First-principles data

r²SCAN with the coupling to phonons gives NiIrSi in F-43m an electronic heat capacity coefficient γ_el (r2SCAN functional) of 3.21 mJ/(mol K²).
r²SCAN with the coupling to phonons gives K2CdIn7 in P-4m2, No. 115 an electronic heat capacity coefficient γ_el (r2SCAN functional) of 11.96 mJ/(mol K²).
r²SCAN with the coupling to phonons gives Zr4ZnGa3 in Imm2, No. 44 an electronic heat capacity coefficient γ_el (r2SCAN functional) of 20.02 mJ/(mol K²).
r²SCAN with the coupling to phonons gives Hf3AlC in Cmcm an electronic heat capacity coefficient γ_el (r2SCAN functional) of 7.73 mJ/(mol K²).
r²SCAN with the coupling to phonons predicts that La4P3Br in R-3m has an electronic heat capacity coefficient γ_el (r2SCAN functional) of 12.40 mJ/(mol K²).
r²SCAN with the coupling to phonons gives Ti4AlCO2 in P63/mmc an electronic heat capacity coefficient γ_el (r2SCAN functional) of 16.62 mJ/(mol K²).
r²SCAN with the coupling to phonons predicts that Ti4SiN2 in Cmcm, No. 63 has an electronic heat capacity coefficient γ_el (r2SCAN functional) of 11.50 mJ/(mol K²).
r²SCAN with the coupling to phonons gives Ba3O2Cl in P-3m1 an electronic heat capacity coefficient γ_el (r2SCAN functional) of 6.25 mJ/(mol K²).
r²SCAN with the coupling to phonons predicts that Pt7InGe2 in I4/mmm, No. 139 has an electronic heat capacity coefficient γ_el (r2SCAN functional) of 11.03 mJ/(mol K²).
r²SCAN with the coupling to phonons predicts that Zr3ZnO in Cmcm, No. 63 has an electronic heat capacity coefficient γ_el (r2SCAN functional) of 10.65 mJ/(mol K²).
r²SCAN with the coupling to phonons gives PdGa in P213 an electronic heat capacity coefficient γ_el (r2SCAN functional) of 1.53 mJ/(mol K²).
r²SCAN with the coupling to phonons predicts that SrAgIn4 in Cmcm has an electronic heat capacity coefficient γ_el (r2SCAN functional) of 6.81 mJ/(mol K²).
r²SCAN with the coupling to phonons predicts that ScHf5 in P-62m, No. 189 has an electronic heat capacity coefficient γ_el (r2SCAN functional) of 11.06 mJ/(mol K²).
r²SCAN with the coupling to phonons predicts that LaIrPdGe2 in P4/nmm, No. 129 has an electronic heat capacity coefficient γ_el (r2SCAN functional) of 10.49 mJ/(mol K²).
r²SCAN with the coupling to phonons gives YCoGa3Ge in I4mm, No. 107 an electronic heat capacity coefficient γ_el (r2SCAN functional) of 4.86 mJ/(mol K²).
r²SCAN with the coupling to phonons predicts that Y8As3S4 in C2/m, No. 12 has an electronic heat capacity coefficient γ_el (r2SCAN functional) of 15.84 mJ/(mol K²).